Computed values

* neutral O atom interacting with a neutral W atom in vacuum, lowest state found, head-on (180° c.m. scattering), c.m. energies: scalar-relativistic PBE0 (remark: not checked against measurements) distance of closest approach (at 300 eV) 0.676 Å, distance of closest approach (at 1000 eV) 0.4772 Å, distance of closest approach (at 3000 eV) 0.3248 Å
* an isolated pair of neutral Rh and W atoms, lowest electronic state found, head-on collision, by centre-of-mass energy: scalar-relativistic PBE0 (remark: not checked against measurements) distance of closest approach (at 300 eV) 0.946 Å, distance of closest approach (at 1000 eV) 0.721 Å, distance of closest approach (at 3000 eV) 0.531 Å
* neutral Nb atom interacting with a neutral Te atom in vacuum, lowest state found, head-on (180° c.m. scattering), c.m. energies: scalar-relativistic LDA (remark: not checked against measurements) distance of closest approach (at 1000 eV) 0.703 Å, distance of closest approach (at 3000 eV) 0.502 Å
* neutral Rb atom interacting with a neutral Sn atom in vacuum, lowest state found, head-on (180° c.m. scattering), c.m. energies: scalar-relativistic LDA (remark: not checked against measurements) distance of closest approach (at 1000 eV) 0.686 Å, distance of closest approach (at 3000 eV) 0.4816 Å
* an isolated pair of neutral Mo and W atoms, lowest electronic state found, head-on collision, by centre-of-mass energy: scalar-relativistic Hartree-Fock (remark: not checked against measurements; lacks spin-orbit coupling, which matters here) distance of closest approach (at 3 eV) 1.951 Å, distance of closest approach (at 10 eV) 1.636 Å, distance of closest approach (at 30 eV) 1.400 Å, distance of closest approach (at 100 eV) 1.158 Å
* neutral Be atom interacting with a neutral Pt atom in vacuum, lowest state found, head-on (180° c.m. scattering), c.m. energies: scalar-relativistic r2SCAN (remark: not checked against measurements; lacks spin-orbit coupling, which matters here) distance of closest approach (at 1 eV) 1.400 Å, distance of closest approach (at 3 eV) 1.341 Å, distance of closest approach (at 10 eV) 1.209 Å, distance of closest approach (at 30 eV) 1.030 Å, distance of closest approach (at 100 eV) 0.798 Å
* an isolated pair of neutral P and Ba atoms, lowest electronic state found, head-on collision, by centre-of-mass energy: scalar-relativistic LDA (remark: not checked against measurements) distance of closest approach (at 1000 eV) 0.573 Å, distance of closest approach (at 3000 eV) 0.3863 Å
* neutral Ge atom interacting with a neutral Br atom in vacuum, lowest state found, head-on (180° c.m. scattering), c.m. energies: scalar-relativistic ωB97M-V (remark: not checked against measurements) distance of closest approach (at 1 eV) 1.760 Å, distance of closest approach (at 3 eV) 1.689 Å, distance of closest approach (at 10 eV) 1.537 Å, distance of closest approach (at 30 eV) 1.327 Å, distance of closest approach (at 100 eV) 1.052 Å, distance of closest approach (at 300 eV) 0.816 Å
* neutral He atom interacting with a neutral Mn atom in vacuum, lowest state found, head-on (180° c.m. scattering), c.m. energies: scalar-relativistic Hartree-Fock (remark: not checked against measurements) distance of closest approach (at 1000 eV) 0.2182 Å, distance of closest approach (at 3000 eV) 0.1157 Å
* neutral Zn atom interacting with a neutral La atom in vacuum, lowest state found, head-on (180° c.m. scattering), c.m. energies: scalar-relativistic Hartree-Fock (remark: not checked against measurements) distance of closest approach (at 1 eV) 2.501 Å, distance of closest approach (at 3 eV) 2.189 Å, distance of closest approach (at 10 eV) 1.805 Å, distance of closest approach (at 30 eV) 1.463 Å, distance of closest approach (at 100 eV) 1.135 Å, distance of closest approach (at 300 eV) 0.887 Å
* neutral O atom interacting with a neutral Ge atom in vacuum, lowest state found, head-on (180° c.m. scattering), c.m. energies: scalar-relativistic r2SCAN (remark: not checked against measurements) distance of closest approach (at 1 eV) 1.240 Å, distance of closest approach (at 3 eV) 1.209 Å, distance of closest approach (at 10 eV) 1.131 Å, distance of closest approach (at 30 eV) 1.004 Å, distance of closest approach (at 100 eV) 0.805 Å, distance of closest approach (at 300 eV) 0.591 Å
* neutral Sc atom interacting with a neutral Co atom in vacuum, lowest state found, head-on (180° c.m. scattering), c.m. energies: scalar-relativistic r2SCAN (remark: not checked against measurements) distance of closest approach (at 300 eV) 0.691 Å, distance of closest approach (at 1000 eV) 0.507 Å, distance of closest approach (at 3000 eV) 0.3403 Å
* neutral Ni atom interacting with a neutral Br atom in vacuum, lowest state found, head-on (180° c.m. scattering), c.m. energies: scalar-relativistic r2SCAN (remark: not checked against measurements) distance of closest approach (at 1000 eV) 0.575 Å, distance of closest approach (at 3000 eV) 0.3998 Å
* an isolated pair of neutral O and Nb atoms, lowest electronic state found, head-on collision, by centre-of-mass energy: scalar-relativistic LDA (remark: not checked against measurements) distance of closest approach (at 1000 eV) 0.4338 Å, distance of closest approach (at 3000 eV) 0.2832 Å
* neutral K atom interacting with a neutral V atom in vacuum, lowest state found, head-on (180° c.m. scattering), c.m. energies: scalar-relativistic PBE0 (remark: not checked against measurements) distance of closest approach (at 1000 eV) 0.4806 Å, distance of closest approach (at 3000 eV) 0.3195 Å
* neutral Y atom interacting with a neutral Sn atom in vacuum, lowest state found, head-on (180° c.m. scattering), c.m. energies: scalar-relativistic r2SCAN (remark: not checked against measurements) distance of closest approach (at 1000 eV) 0.696 Å, distance of closest approach (at 3000 eV) 0.490 Å
* an isolated pair of neutral Mg and Tc atoms, lowest electronic state found, head-on collision, by centre-of-mass energy: scalar-relativistic PBE0 (remark: not checked against measurements) distance of closest approach (at 1 eV) 2.013 Å, distance of closest approach (at 3 eV) 1.808 Å, distance of closest approach (at 10 eV) 1.536 Å, distance of closest approach (at 30 eV) 1.269 Å, distance of closest approach (at 100 eV) 0.986 Å, distance of closest approach (at 300 eV) 0.727 Å
* neutral Ar atom interacting with a neutral Te atom in vacuum, lowest state found, head-on (180° c.m. scattering), c.m. energies: scalar-relativistic CCSD(T) (remark: not checked against measurements) distance of closest approach (at 1000 eV) 0.599 Å, distance of closest approach (at 3000 eV) 0.4034 Å
* neutral Fe atom interacting with a neutral Ir atom in vacuum, lowest state found, head-on (180° c.m. scattering), c.m. energies: scalar-relativistic CCSD(T) (remark: not checked against measurements; lacks spin-orbit coupling, which matters here) distance of closest approach (at 1 eV) 1.732 Å, distance of closest approach (at 3 eV) 1.649 Å, distance of closest approach (at 10 eV) 1.494 Å, distance of closest approach (at 30 eV) 1.289 Å, distance of closest approach (at 100 eV) 1.064 Å
* an isolated pair of neutral Ca and Cu atoms, lowest electronic state found, head-on collision, by centre-of-mass energy: scalar-relativistic PBE0 (remark: not checked against measurements) distance of closest approach (at 1000 eV) 0.512 Å, distance of closest approach (at 3000 eV) 0.3435 Å
* neutral Pt atom interacting with a neutral Hg atom in vacuum, lowest state found, head-on (180° c.m. scattering), c.m. energies: scalar-relativistic ωB97M-V (remark: not checked against measurements; lacks spin-orbit coupling, which matters here) distance of closest approach (at 1 eV) 2.120 Å, distance of closest approach (at 3 eV) 2.000 Å, distance of closest approach (at 10 eV) 1.800 Å, distance of closest approach (at 30 eV) 1.572 Å, distance of closest approach (at 100 eV) 1.296 Å
* an isolated pair of neutral Ca and I atoms, lowest electronic state found, head-on collision, by centre-of-mass energy: scalar-relativistic LDA (remark: not checked against measurements) distance of closest approach (at 1000 eV) 0.607 Å, distance of closest approach (at 3000 eV) 0.416 Å
* neutral N atom interacting with a neutral Ge atom in vacuum, lowest state found, head-on (180° c.m. scattering), c.m. energies: scalar-relativistic Hartree-Fock (remark: not checked against measurements) distance of closest approach (at 1 eV) 1.462 Å, distance of closest approach (at 3 eV) 1.367 Å, distance of closest approach (at 10 eV) 1.212 Å, distance of closest approach (at 30 eV) 1.029 Å, distance of closest approach (at 100 eV) 0.788 Å, distance of closest approach (at 300 eV) 0.570 Å
* neutral Si atom interacting with a neutral Ag atom in vacuum, lowest state found, head-on (180° c.m. scattering), c.m. energies: scalar-relativistic MP2 (remark: not checked against measurements; less sure, as one determinant describes the pair poorly) distance of closest approach (at 300 eV) 0.779 Å
* neutral P atom interacting with a neutral Nb atom in vacuum, lowest state found, head-on (180° c.m. scattering), c.m. energies: scalar-relativistic PBE0 (remark: not checked against measurements) distance of closest approach (at 1000 eV) 0.526 Å, distance of closest approach (at 3000 eV) 0.3548 Å
* neutral Hf atom interacting with a neutral Os atom in vacuum, lowest state found, head-on (180° c.m. scattering), c.m. energies: scalar-relativistic Hartree-Fock (remark: not checked against measurements) distance of closest approach (at 300 eV) 0.978 Å, distance of closest approach (at 1000 eV) 0.756 Å, distance of closest approach (at 3000 eV) 0.577 Å
* an isolated pair of neutral Li and Y atoms, lowest electronic state found, head-on collision, by centre-of-mass energy: scalar-relativistic ωB97M-V (remark: not checked against measurements) distance of closest approach (at 1000 eV) 0.3069 Å, distance of closest approach (at 3000 eV) 0.1764 Å
* an isolated pair of neutral Be and Lu atoms, lowest electronic state found, head-on collision, by centre-of-mass energy: scalar-relativistic MP2 (remark: not checked against measurements) distance of closest approach (at 1 eV) 1.968 Å, distance of closest approach (at 30 eV) 1.057 Å, distance of closest approach (at 100 eV) 0.791 Å, distance of closest approach (at 300 eV) 0.571 Å, distance of closest approach (at 1000 eV) 0.3811 Å, distance of closest approach (at 3000 eV) 0.2441 Å
* an isolated pair of neutral Ne and Zr atoms, lowest electronic state found, head-on collision, by centre-of-mass energy: scalar-relativistic PBE0 (remark: not checked against measurements) distance of closest approach (at 1000 eV) 0.4672 Å, distance of closest approach (at 3000 eV) 0.3051 Å
* neutral Mo atom interacting with a neutral Tl atom in vacuum, lowest state found, head-on (180° c.m. scattering), c.m. energies: scalar-relativistic Hartree-Fock (remark: not checked against measurements; lacks spin-orbit coupling, which matters here) distance of closest approach (at 1 eV) 2.469 Å, distance of closest approach (at 3 eV) 2.218 Å, distance of closest approach (at 10 eV) 1.901 Å, distance of closest approach (at 30 eV) 1.596 Å, distance of closest approach (at 100 eV) 1.262 Å
* an isolated pair of neutral Ar and Sn atoms, lowest electronic state found, head-on collision, by centre-of-mass energy: scalar-relativistic CCSD(T) (remark: not checked against measurements) distance of closest approach (at 1000 eV) 0.593 Å, distance of closest approach (at 3000 eV) 0.3995 Å
* neutral Sc atom interacting with a neutral Cu atom in vacuum, lowest state found, head-on (180° c.m. scattering), c.m. energies: scalar-relativistic Hartree-Fock (remark: not checked against measurements) distance of closest approach (at 1 eV) 2.176 Å, distance of closest approach (at 3 eV) 1.889 Å, distance of closest approach (at 10 eV) 1.512 Å, distance of closest approach (at 30 eV) 1.215 Å, distance of closest approach (at 100 eV) 0.937 Å, distance of closest approach (at 300 eV) 0.709 Å